Simulation summary

Compound  Symmetry  Theory  ΔE$_{mix}$ vs. I$\bar{4}$2d ZnSiAs$_{2}$ and I$\bar{4}$2d ZnSiSb$_{2}$ [meV/atom]
Zn2Si2SbAs3  C2  DFT-LDA  17.59